formula; case; theory; remark; result
amorphous InGaZnO_x (In/Ga/Zn molar ratio 3/1/1); "O atom (bonded to 2 In, 1 Ga and 1 Zn; to 2 In and 1 Ga without the defect; 3.63 Å from the defect) at interstitial H (charge -1; as a hydroxyl; nearest metals Zn at 2.4 Å, Zn at 2.7 Å, In at 2.7 Å, In at 2.9 Å and In at 2.9 Å)"; HSE06 on r2SCAN geometries; "such values missed their lab check; a learned potential made the glass; metals trap two of the electrons, and in HSE06 such forms are almost never as stable as charge +1; includes a lasting rearrangement of the glass"; ¹⁷O quadrupolar coupling constant C_Q 2.09 MHz
amorphous InGaZnO_x (In/Ga/Zn molar ratio 4/1/1); "O atom (bonded to 4 In; to 3 In without the defect; 3.79 Å from the defect) at interstitial H (charge +1; as a hydroxyl; nearest metals Zn at 2.3 Å, Ga at 2.5 Å, In at 2.6 Å, In at 3.4 Å and In at 3.4 Å)"; LAK on r2SCAN geometries; "such values missed their lab check; a learned potential made the glass; includes a lasting rearrangement of the glass"; ¹⁷O quadrupolar coupling constant C_Q 1.66 MHz
amorphous In2O3; O atom (bonded to 4 In at 2.06 to 2.59 Å), defect-free, quenched sample 5; LAK on r2SCAN geometries; "such values missed their lab check; a learned potential made the glass"; ¹⁷O quadrupolar coupling constant C_Q -2.12 MHz
amorphous indium zinc oxide with an atomic In:Zn ratio of 1:2; O atom (bonded to 2 In and 2 Zn at 1.93 to 2.26 Å), defect-free, quenched sample 5; LAK on r2SCAN geometries; "such values missed their lab check; a learned potential made the glass"; ¹⁷O quadrupolar coupling constant C_Q 2.50 MHz
amorphous indium gallium oxide with an atomic In:Ga ratio of 1:2; O atom (bonded to 2 In and 1 Ga at 1.89 to 2.13 Å), defect-free, quenched sample 5; LAK on r2SCAN geometries; "such values missed their lab check; a learned potential made the glass"; ¹⁷O quadrupolar coupling constant C_Q 3.98 MHz
amorphous In-Ga-Zn oxide (In:Ga:Zn = 1:3:6); "O atom (bonded to 1 In, 2 Ga and 1 Zn; to 1 In, 1 Ga and 2 Zn without the defect; 3.72 Å from the defect) at an O vacancy (charge +2; the missing O was bonded to 2 Ga and 1 Zn; nearest metals Ga at 2.0 Å, Zn at 2.5 Å, Zn at 3.1 Å, Ga at 3.2 Å and Zn at 3.4 Å)"; r²SCAN; "such values missed their lab check; a learned potential made the glass; includes a lasting rearrangement of the glass"; "¹⁷O quadrupolar coupling constant C_Q 2.51 MHz; asymmetry η_Q of the quadrupole coupling tensor 0.49"
amorphous InGaZnO_x (In/Ga/Zn molar ratio 1/4/1); "O atom (bonded to 3 Ga; 3.43 Å from the defect) at an O vacancy (charge +2; the missing O was bonded to 3 Ga; nearest metals Ga at 2.4 Å, Ga at 2.8 Å, Ga at 2.9 Å, Ga at 3.2 Å and Ga at 3.3 Å)"; HSE06 on r2SCAN geometries; "such values missed their lab check; a learned potential made the glass; includes a lasting rearrangement of the glass"; ¹⁷O quadrupolar coupling constant C_Q 5.96 MHz
amorphous Ga2O3; "O atom (bonded to 3 Ga; 1.94 Å from the defect) at an O vacancy (charge 0; the missing O was bonded to 3 Ga; nearest metals Ga at 2.1 Å, Ga at 2.1 Å, Ga at 2.3 Å, Ga at 3.0 Å and Ga at 3.2 Å)"; LAK on r2SCAN geometries; "such values missed their lab check; a learned potential made the glass"; ¹⁷O quadrupolar coupling constant C_Q 5.28 MHz
amorphous gallium zinc oxide with an atomic Ga:Zn ratio of 1:2; O atom (bonded to 1 Ga and 3 Zn at 1.91 to 2.05 Å), defect-free, quenched sample 7; r2SCAN with semicore states; "such values missed their lab check; a learned potential made the glass"; ¹⁷O quadrupolar coupling constant C_Q -1.21 MHz
amorphous InGaZnO_x (In/Ga/Zn molar ratio 3/2/1); "O atom (bonded to 3 In and 1 Ga; 2.59 Å from the defect) at interstitial H (charge -1; as a hydroxyl; nearest metals In at 2.6 Å, Ga at 2.6 Å, In at 2.6 Å, In at 2.6 Å and Ga at 2.9 Å)"; HSE06 on r2SCAN geometries; "such values missed their lab check; a learned potential made the glass; it may ionize in a larger cell; metals trap two of the electrons, and in HSE06 such forms are almost never as stable as charge +1"; ¹⁷O quadrupolar coupling constant C_Q -2.96 MHz
amorphous In-Ga-Zn oxide (In:Ga:Zn = 2:3:1); O atom (bonded to 2 In and 1 Ga at 1.91 to 2.05 Å), defect-free, quenched sample 4; LAK on r2SCAN geometries; "such values missed their lab check; a learned potential made the glass"; ¹⁷O quadrupolar coupling constant C_Q 5.08 MHz
amorphous gallium zinc oxide with an atomic Ga:Zn ratio of 1:5; "O atom (bonded to 1 Ga and 2 Zn; 1.78 Å from the defect) at interstitial H (charge -1; as a hydroxyl; nearest metals Zn at 2.5 Å, Zn at 2.5 Å, Zn at 2.8 Å, Zn at 2.9 Å and Ga at 3.0 Å)"; r²SCAN; "such values missed their lab check; a learned potential made the glass; metals trap two of the electrons, and in HSE06 such forms are almost never as stable as charge +1; includes a lasting rearrangement of the glass"; "¹⁷O quadrupolar coupling constant C_Q 3.14 MHz; asymmetry η_Q of the quadrupole coupling tensor 0.24"
amorphous indium gallium oxide with an atomic In:Ga ratio of 2:1; "O atom (bonded to 2 In and 1 Ga; 2.45 Å from the defect) (the higher in coupling of 2 such) at interstitial H (charge -1; as H on metal; nearest metals Ga at 1.6 Å, In at 2.1 Å, Ga at 3.0 Å, Ga at 3.1 Å and Ga at 3.4 Å)"; HSE06 on r2SCAN geometries; "such values missed their lab check; a learned potential made the glass; usually not the lowest form at this charge"; ¹⁷O quadrupolar coupling constant C_Q 5.73 MHz
amorphous InGaZnO_x (In/Ga/Zn molar ratio 3/1/2); "O atom (bonded to 2 In and 2 Zn; 3.10 Å from the defect) at two interstitial H from a split H2 (charge 0; as one H on metal and a hydroxyl; the metals nearest to either H are Zn at 1.6 Å, Zn at 1.9 Å, Ga at 2.3 Å, Zn at 2.5 Å and In at 2.7 Å)"; LAK on r2SCAN geometries; "such values missed their lab check; a learned potential made the glass; includes a lasting rearrangement of the glass"; ¹⁷O quadrupolar coupling constant C_Q -1.94 MHz
amorphous In-Zn oxide (In:Zn = 1:5); "O atom (bonded to 1 In and 3 Zn; 2.64 Å from the defect) at an O vacancy (charge 0; the missing O was bonded to 1 In and 3 Zn; nearest metals Zn at 1.3 Å, Zn at 1.5 Å, Zn at 2.1 Å, In at 2.6 Å and In at 3.4 Å)"; LAK on r2SCAN geometries; "such values missed their lab check; a learned potential made the glass; includes a lasting rearrangement of the glass"; ¹⁷O quadrupolar coupling constant C_Q -3.12 MHz
amorphous In-Ga-Zn oxide (In:Ga:Zn = 4:2:3); "O atom (bonded to 1 In, 1 Ga and 1 Zn; 3.29 Å from the defect) at an O vacancy (charge 0; the missing O was bonded to 2 In and 1 Zn; nearest metals In at 1.8 Å, Zn at 2.0 Å, In at 2.1 Å, In at 3.5 Å and Ga at 3.5 Å)"; HSE06 on r2SCAN geometries; "such values missed their lab check; a learned potential made the glass; the sign means little, as η is near 1"; ¹⁷O quadrupolar coupling constant C_Q 4.43 MHz